DFT results

We ran DFT-PBEsol on ordered In₀.₆Ga₀.₄As₀.₈Sb₀.₂ in R3m (P = 1.5 GPa) (remark: without LO-TO splitting) and found that its highest phonon wavenumber at q = 0 (without LO–TO splitting) is 259 cm-1.
When Mg3AuN in Pm-3m is calculated with DFT-PBEsol (remark: without LO-TO splitting), the highest phonon wavenumber at q = 0 (without LO–TO splitting) is 527 cm-1.
We ran DFT-PBEsol on CoIr₃Sb₄Te₄ in R3 ((0001) biaxial strain, ε = -2.4%) (remark: without LO-TO splitting) and found that its highest phonon wavenumber at q = 0 (without LO–TO splitting) is 256 cm-1.
We ran HSE06+D3 on SnF₃ in C2/m (remark: without LO-TO splitting) and found that its highest phonon wavenumber at q = 0 (without LO–TO splitting) is 533 cm-1.
We ran DFT-PBEsol on Ti₂HfVGe₂ in P4̄m2 (remark: without LO-TO splitting) and found that its highest phonon wavenumber at q = 0 (without LO–TO splitting) is 315 cm-1.
We ran DFT-PBEsol on InSnSb₂ in Cmmm (cell parameters taken from AuSnSb₂) (remark: without LO-TO splitting) and found that its highest phonon wavenumber at q = 0 (without LO–TO splitting) is 155 cm-1.
When Ca₂YS₃ in P3̄m1 (-3% uniaxial strain parallel to [0001]) is calculated with DFT-HSE06 (remark: without LO-TO splitting), the highest phonon wavenumber at q = 0 (without LO–TO splitting) is 314 cm-1.
We ran DFT-HSE06 on Ba2Ir2RhAuB4 in C222 (remark: without LO-TO splitting) and found that its highest phonon wavenumber at q = 0 (without LO–TO splitting) is 660 cm-1.